1. formation of 2 H* from surface-bound H<sub>2</sub> on the (110) facet of Mo with (CH<sub>3</sub>)<sub>3</sub>CN already adsorbed at an areal density of 2.9 nm⁻², periodic surface cell of 1.75 square nanometres: r2SCAN+rVV10//rev-vdW-DF2 (remark: the same calculation in rev-vdW-DF2 missed its lab check on clean surfaces' barriers; an adsorbed state may be short-lived; it may split as it lands) E<sub>TS</sub> − E<sub>IS</sub>, with the adsorbed reactant as initial state 0.05 eV
2. loss of one F atom from adsorbed SiH<sub>2</sub>F<sub>2</sub> to the Ni/Si-terminated NiSi(111) surface, leaving SiH<sub>2</sub>F* and F*: RPBE//rev-vdW-DF2 (remark: the reactant is unbound in this method, so this means little) E<sub>TS</sub> − E<sub>IS</sub>, with the adsorbed reactant as initial state 0.77 eV
3. Al(CH<sub>3</sub>)<sub>2</sub>Cl* decomposition to Al(CH<sub>3</sub>)Cl* + CH<sub>3</sub>* on an Al-terminated γ-TiAl(110) slab: rev-vdW-DF2 (remark: this method missed its lab check) E<sub>TS</sub> − E<sub>IS</sub>, with the adsorbed reactant as initial state 0.08 eV, E<sub>a</sub>,app (from the gas-phase reactant) -1.22 eV
4. the reaction Mo(NH3)(CO)2* → Mo(CO)2* + NH3* on Mo/N-terminated β-Mo2N(001): optB88-vdW//rev-vdW-DF2 (remark: the same calculation in rev-vdW-DF2 missed its lab check; the surface itself rearranges) E<sub>TS</sub> − E<sub>IS</sub>, with the adsorbed reactant as initial state 1.29 eV
5. surface reaction IrH(PF<sub>3</sub>)<sub>2</sub>(a) → IrH(PF<sub>3</sub>)(a) + PF<sub>3</sub>(a) over Si-terminated IrSi(011) (axes b < a < c): r2SCAN+rVV10//rev-vdW-DF2 (remark: the same calculation in rev-vdW-DF2 missed its lab check) E<sub>TS</sub> − E<sub>IS</sub>, with the adsorbed reactant as initial state 1.74 eV
6. reaction Al(CH3CH(CH3)O)(N(CH3)2)* → Al(N(CH3)2)* + CH3CH(CH3)O* on Al-terminated Al3Ti(110): optB88-vdW//rev-vdW-DF2 (remark: the same calculation in rev-vdW-DF2 missed its lab check) E<sub>TS</sub> − E<sub>IS</sub>, with the adsorbed reactant as initial state 1.00 eV
7. Ta(CH<sub>3</sub>)<sub>2</sub>(NH<sub>3</sub>)Cl<sub>2</sub>* dissociation into Ta(CH<sub>3</sub>)(NH<sub>3</sub>)Cl<sub>2</sub>* + CH<sub>3</sub>* on the nitrogen-terminated (10-11) surface of ε-TaN: r2SCAN+rVV10//rev-vdW-DF2 (remark: the same calculation in rev-vdW-DF2 missed its lab check) E<sub>TS</sub> − E<sub>IS</sub>, with the adsorbed reactant as initial state 0.56 eV
8. H scission step AlH<sub>2</sub>(N(CH<sub>3</sub>)<sub>2</sub>)* → AlH(N(CH<sub>3</sub>)<sub>2</sub>)* + H* on the Al/Co termination of CoAl(110): optB88-vdW//rev-vdW-DF2 (remark: the same calculation in rev-vdW-DF2 missed its lab check) E<sub>TS</sub> − E<sub>IS</sub>, with the adsorbed reactant as initial state 0.02 eV, E<sub>a</sub>,app (from the gas-phase reactant) -3.36 eV
9. CH<sub>3</sub>N(CH)CH<sub>3</sub>* ⟶ CH<sub>3</sub>N(CH)CH<sub>2</sub>* + H* at the Ni-terminated (100) facet of δ-phase Ni<sub>2</sub>Si (lattice constants b < a < c): r2SCAN+rVV10//rev-vdW-DF2 (remark: the same calculation in rev-vdW-DF2 missed its lab check) E<sub>TS</sub> − E<sub>IS</sub>, with the adsorbed reactant as initial state 0.62 eV
10. surface reaction CH<sub>3</sub>C(O)CHC(CH<sub>2</sub>)O_ads → CH<sub>2</sub>C(O)CHC(CH<sub>2</sub>)O_ads + H_ads on single-crystal Ru(10-11): optB88-vdW//rev-vdW-DF2 (remark: the same calculation in rev-vdW-DF2 missed its lab check) E<sub>TS</sub> − E<sub>IS</sub>, with the adsorbed reactant as initial state 0.36 eV
11. loss of one H atom from adsorbed CH<sub>3</sub>NCHC to the Co/Si-terminated CoSi(100) surface, leaving CH<sub>2</sub>NCHC* and H*: RPBE//rev-vdW-DF2 E<sub>TS</sub> − E<sub>IS</sub>, with the adsorbed reactant as initial state 1.47 eV
12. CH<sub>4</sub>(ads) → CH<sub>3</sub>(ads) + H(ads) on Si-terminated C54-phase TiSi<sub>2</sub>(111): RPBE//rev-vdW-DF2 E<sub>TS</sub> − E<sub>IS</sub>, with the adsorbed reactant as initial state 1.71 eV, E<sub>a</sub>,app (from the gas-phase reactant) 1.77 eV
13. surface reaction C<sub>2</sub>H<sub>5</sub>_ads → C<sub>2</sub>H<sub>4</sub>_ads + H_ads on single-crystal Ir(111): r2SCAN+rVV10//rev-vdW-DF2 (remark: the same calculation in rev-vdW-DF2 missed its lab check) E<sub>TS</sub> − E<sub>IS</sub>, with the adsorbed reactant as initial state 0.36 eV
14. loss of one H atom from adsorbed Ti(NH<sub>3</sub>)Br to the N/Ti-terminated TiN(100) surface, leaving Ti(NH<sub>2</sub>)Br* and H*: optB88-vdW//rev-vdW-DF2 (remark: the same calculation in rev-vdW-DF2 missed its lab check) E<sub>TS</sub> − E<sub>IS</sub>, with the adsorbed reactant as initial state 0.45 eV
15. surface reaction Rh(cyclo[C(CHCH<sub>3</sub>)CHCHCHCH])(chd)(ads) → Rh(chd)(ads) + cyclo[C(CHCH<sub>3</sub>)CHCHCHCH](ads) on Rh(111), chd: 1,3-cyclohexadiene: RPBE//rev-vdW-DF2 (remark: the barrier may be far too high, as the path may not begin at the reactant's lowest pose; the saddle is mainly another motion than the bond's breaking) E<sub>TS</sub> − E<sub>IS</sub>, with the adsorbed reactant as initial state 0.81 eV
16. decomposition of adsorbed CH<sub>3</sub>CH<sub>2</sub>CH<sub>2</sub>CH to adsorbed CH<sub>3</sub>CH<sub>2</sub>CH<sub>2</sub>C and adsorbed H on silicon-terminated HfSi(210) (indexed with b < c < a): optB88-vdW//rev-vdW-DF2 (remark: the same calculation in rev-vdW-DF2 missed its lab check) E<sub>TS</sub> − E<sub>IS</sub>, with the adsorbed reactant as initial state 1.13 eV
17. elementary step SiHI<sub>2</sub>* → SiI<sub>2</sub>* + H* on the Si-terminated (011) surface of PtSi (axes b < a < c): rev-vdW-DF2 (remark: this method missed its lab check) E<sub>TS</sub> − E<sub>IS</sub>, with the adsorbed reactant as initial state 0.46 eV
18. the reaction Al(C2H5)2I* → Al(C2H5)I* + C2H5* on Al/Sc-terminated Al3Sc(111): RPBE//rev-vdW-DF2 (remark: an adsorbate has partly split) E<sub>TS</sub> − E<sub>IS</sub>, with the adsorbed reactant as initial state 0.73 eV
19. HCO(a) → CH(a) + O(a) on the Al-terminated (001) face of θ-CuAl<sub>2</sub>: optB88-vdW//rev-vdW-DF2 (remark: the same calculation in rev-vdW-DF2 missed its lab check) E<sub>TS</sub> − E<sub>IS</sub>, with the adsorbed reactant as initial state 0.53 eV
20. splitting of chemisorbed MoOCl<sub>3</sub> into adsorbed MoOCl<sub>2</sub> and a chlorine adatom on Si-terminated MoSi<sub>2</sub>(112) with the tetragonal structure: r2SCAN+rVV10//rev-vdW-DF2 (remark: the same calculation in rev-vdW-DF2 missed its lab check; it probably has a faster way to split) E<sub>TS</sub> − E<sub>IS</sub>, with the adsorbed reactant as initial state 0.03 eV, E<sub>a</sub>,app (from the gas-phase reactant) -3.35 eV
21. decomposition of adsorbed Si(CH<sub>3</sub>)<sub>3</sub> to adsorbed Si(CH<sub>3</sub>)<sub>2</sub> and adsorbed CH<sub>3</sub> on the W(110) surface: rev-vdW-DF2 (remark: this method missed its lab check) E<sub>TS</sub> − E<sub>IS</sub>, with the adsorbed reactant as initial state 0.48 eV
22. reaction Hf(N(CH3)2)2N* → Hf(N(CH3)2)N* + N(CH3)2* on Hf/N-terminated HfN(100): RPBE//rev-vdW-DF2 (remark: the saddle has no imaginary mode on a rigid slab; the program warned about an electronic state) E<sub>TS</sub> − E<sub>IS</sub>, with the adsorbed reactant as initial state 1.41 eV
23. loss of one F atom from adsorbed AlFI to the Al/Rh-terminated RhAl(110) surface, leaving AlI* and F*: RPBE//rev-vdW-DF2 (remark: a pose with a barely broken bond is lower) E<sub>TS</sub> − E<sub>IS</sub>, with the adsorbed reactant as initial state 0.80 eV
24. the reaction cyclo[C(CCH3)CCHCHCH]* → cyclo[C(CCH2)CCHCHCH]* + H* on Si-terminated NiSi2(111): optB88-vdW//rev-vdW-DF2 (remark: the same calculation in rev-vdW-DF2 missed its lab check) E<sub>TS</sub> − E<sub>IS</sub>, with the adsorbed reactant as initial state 1.21 eV
25. Al–Cl bond cleavage (Al(CH<sub>3</sub>CH(CH<sub>2</sub>)CH<sub>3</sub>)3Cl* → Al(CH<sub>3</sub>CH(CH<sub>2</sub>)CH<sub>3</sub>)3* + Cl*) on the Al/Ir termination of IrAl(110): optB88-vdW//rev-vdW-DF2 (remark: the same calculation in rev-vdW-DF2 missed its lab check; a bond is so stretched that an adsorbate may be little more than its pieces; the barrier may be far too high, as the path may not begin at the reactant's lowest pose; only an estimate, as no saddle converged) E<sub>TS</sub> − E<sub>IS</sub>, with the adsorbed reactant as initial state 0.74 eV
26. reaction Pt(MeCp)(CH3)2* → Pt(MeCp)(CH3)* + CH3* on Pt(111): rev-vdW-DF2 (remark: this method missed its lab check) E<sub>TS</sub> − E<sub>IS</sub>, with the adsorbed reactant as initial state 0.71 eV
27. dissociation of adsorbed CH<sub>3</sub>NH into adsorbed CH<sub>3</sub> and NH on the Si-terminated CoSi<sub>2</sub>(111) surface: RPBE//rev-vdW-DF2 E<sub>TS</sub> − E<sub>IS</sub>, with the adsorbed reactant as initial state 2.41 eV
28. surface reaction CH₂CNC_ads → CH₂C_ads + CN_ads on RuAl(100), Al termination: RPBE//rev-vdW-DF2 E<sub>TS</sub> − E<sub>IS</sub>, with the adsorbed reactant as initial state 1.53 eV
29. decomposition of surface-bound Cu(CF<sub>3</sub>C(O)CC(CF<sub>3</sub>)O) to adsorbed Cu and adsorbed CF<sub>3</sub>C(O)CC(CF<sub>3</sub>)O on copper (111): optB88-vdW//rev-vdW-DF2 (remark: the same calculation in rev-vdW-DF2 missed its lab check) E<sub>TS</sub> − E<sub>IS</sub>, with the adsorbed reactant as initial state 0.16 eV
30. reaction Ru(acac)2(CO)* → Ru(acac)(CO)* + acac* on Ru/Si-terminated CsCl-type RuSi(110), acac: acetylacetonate: RPBE//rev-vdW-DF2 E<sub>TS</sub> − E<sub>IS</sub>, with the adsorbed reactant as initial state 0.47 eV
31. the reaction CH3C(O)NCH* → CH3C(O)NC* + H* on Co(0001): RPBE//rev-vdW-DF2 E<sub>TS</sub> − E<sub>IS</sub>, with the adsorbed reactant as initial state 0.27 eV
32. the reaction SiH3SiH* → SiH3* + SiH* on Si-terminated TaSi2(10-12): RPBE//rev-vdW-DF2 E<sub>TS</sub> − E<sub>IS</sub>, with the adsorbed reactant as initial state 0.63 eV